Computed values

Formula; Space group; Theory; Remark; Result
Nd3MnGaS7; P63; r2SCAN; -; μ_net without 4f moments 0.00 μB per formula unit
Rb7DyFe6O2(PO4)8; P-1; r2SCAN+U; -; "μ_net without 4f moments 10.00 μB per formula unit; magnetization excluding 4f moments 0.14 T"
CsEr6CI12; R-3; r2SCAN+rVV10; -; μ_net without 4f moments 0.00 μB per formula unit
SmMn(SeO3)2Cl; P-1; r2SCAN+U; -; "μ_net without 4f moments 5 μB per formula unit; magnetization excluding 4f moments 0.33 T"
Ho6CoBi2; P-62m; r2SCAN+rVV10; -; "μ_net without 4f moments 3.19 μB per formula unit; magnetization excluding 4f moments 0.15 T; percent spin polarization at the Fermi level excluding 4f moments 25"
HoCu3Mn4O12; Im-3; r2SCAN+U; 4f levels left out; "μ_net without 4f moments 10.00 μB per formula unit; magnetization excluding 4f moments 0.61 T; percent spin polarization at the Fermi level excluding 4f moments 100"
HoMnCu4P3; Pnma; r2SCAN; -; μ_net without 4f moments 0.00 μB per formula unit
TbCo9Si2; I41/amd; r2SCAN; -; "μ_net without 4f moments 12.74 μB per formula unit; magnetization excluding 4f moments 1.01 T; percent spin polarization at the Fermi level excluding 4f moments -36"
Ruddlesden-Popper Nd4Ni3O10; P21/c; r2SCAN+U; 4f levels left out; "μ_net without 4f moments 4 μB per formula unit; magnetization excluding 4f moments 0.23 T; percent spin polarization at the Fermi level excluding 4f moments 100"
Er2CuGe4O12; P-1; r2SCAN+U; -; "μ_net without 4f moments 1 μB per formula unit; magnetization excluding 4f moments 0.047 T"
HoCoSi; Pnma; r2SCAN; -; μ_net without 4f moments 0.00 μB per formula unit
TbFe6Sn6; Cmcm; r2SCAN; -; μ_net without 4f moments 0.00 μB per formula unit